Computed values

## gaseous WO2(NEt2), name: (diethylamido)dioxotungsten
ωB97M-V//ωB97X-D3(BJ) results
remark: not checked against measurements
adiabatic electron affinity: 1.79 eV

## gaseous AlMe(NC4H8), name: methyl(pyrrolidino)aluminium
ωB97M-V//ωB97X-D3(BJ) results
remark: not checked against measurements
adiabatic electron affinity: 1.11 eV

## gaseous Y(OiPr)2, name: diisopropoxoyttrium
ωB97M-V//ωB97X-D3(BJ) results
remark: not checked against measurements
adiabatic electron affinity: 0.82 eV

## gaseous Ta(O)Me, name: methyloxotantalum
r²SCAN-D4//ωB97X-D3(BJ) results
remark: not checked against measurements; lacks much of the ion's spin-orbit lowering
adiabatic electron affinity: 1.15 eV

## gaseous Sn(dmae)2, name: bis(2-dimethylaminoethoxo)tin
PBE0-D3(BJ)//ωB97X-D3(BJ) results
remark: not checked against measurements; the ion is at best metastable
adiabatic electron affinity (the anion is rearranged): -0.25 eV
anion vertical detachment energy (the anion is rearranged): 1.29 eV

## gaseous Zr(NH2)3(NMe2), name: triamido(dimethylamido)zirconium
CCSD(T)//ωB97X-D3(BJ) results
remark: not checked against measurements; more diffuse functions might bind the anion more; the ion is at best metastable
adiabatic electron affinity: -0.48 eV
anion vertical detachment energy: 0.17 eV

## gaseous Hf(NMe2)3(OAc), name: (acetato)tris(dimethylamido)hafnium
B2GP-PLYP-D3(BJ)//ωB97X-D3(BJ) results
remark: not checked against measurements; the ion is at best metastable
adiabatic electron affinity: -0.25 eV
anion vertical detachment energy: 1.34 eV

## gaseous MgCp2(OH2), name: aquabis(cyclopentadienyl)magnesium
ωB97M-V//ωB97X-D3(BJ) results
remark: not checked against measurements; more diffuse functions might bind the anion more
adiabatic electron affinity (the anion is rearranged): 0.00 eV
anion vertical detachment energy (the anion is rearranged): 0.06 eV